[r2SCAN+rVV10] cubic PtAl(100) deposited on hexagonal Nb5N6(10-10): work of separation (WoS) = 2.92 J m-2, shortest interatomic distance across the interface = 2.00 Å, ΔΦ (PtAl relative to Nb5N6) = 1.02 eV
[r2SCAN+rVV10 with HSE06 band edges] cubic CdS(110) on cubic PbS(100), fit 3: VBM of CdS relative to PbS = -1.05 eV, CBM of CdS relative to PbS = 0.617 eV
[r2SCAN+rVV10] orthorhombic PdSi(011) deposited on tetragonal Sr2TiO4(001): shortest interatomic distance across the interface = 1.67 Å, interface dipole = 3.42 eV
[r2SCAN+rVV10 with HSE06 band edges] Cu3Au(111) on Al2O3(11−20) (corundum structure): n-SBH = 3.43 eV
[r2SCAN+rVV10] cubic HfC(100) deposited on cubic ZnS(100): shortest interatomic distance across the interface = 1.99 Å, interface dipole = -0.635 eV
[HSE06] Sr2Cd2SbAsF2 [P4mm]: calculated direct band gap = 1.42 eV, calculated band gap with SOC = 1.25 eV
[r2SCAN+rVV10 with HSE06 band edges] cubic NaF(100) on tetragonal AlGaAs2(112) [zincblende (110)]: VBM of NaF relative to AlGaAs2 = -5.05 eV, CBM of NaF relative to AlGaAs2 = 2.03 eV
[r2SCAN+rVV10 with HSE06 band edges] cubic LiF(100) on hexagonal Al5C3N(0001): VBM of LiF relative to Al5C3N = -5.64 eV, CBM of LiF relative to Al5C3N = 3.91 eV
[r2SCAN+rVV10] hexagonal Re(10-10) deposited on cubic NbN(100): work of separation (WoS) = 3.32 J m-2, shortest interatomic distance across the interface = 2.12 Å, ΔΦ (Re relative to NbN) = 1.69 eV
[r2SCAN+rVV10 with HSE06 band edges] PtSTe on PtSeS: CBM of PtSTe relative to PtSeS = 0.514 eV
[r2SCAN+rVV10] tetragonal CuAlSe2(110) deposited on cubic Cu3TaS4(110): work of separation (WoS) = 0.733 J m-2, shortest interatomic distance across the interface = 2.28 Å, interface dipole = 0.429 eV
[r2SCAN+rVV10 with HSE06 band edges] cubic MgO(100) contacted by tetragonal Mo3B2(201) (remark: this method failed a lab check: a barrier's change between two metals on one substrate): n-SBH = 3.40 eV, p-SBH = 3.29 eV
[r2SCAN+rVV10] hexagonal NiAs(10-10) deposited on hexagonal AlN(11-20): shortest interatomic distance across the interface = 1.95 Å, interface dipole = 1.32 eV
[HSE06 with r2SCAN's spin-orbit shift] phosphorene/WSi2N4 van der Waals heterostructure: calculated band gap of WSi2N4 = 2.73 eV, calculated band gap of phosphorene = 1.55 eV
[r2SCAN+rVV10] cubic LaPb3(100) deposited on cubic MgO(100): shortest interatomic distance across the interface = 2.71 Å, interface dipole = 0.965 eV
[r2SCAN+rVV10] tetragonal Hf3Te2(001) deposited on cubic NaCl(100): shortest interatomic distance across the interface = 3.56 Å, interface dipole = 0.0186 eV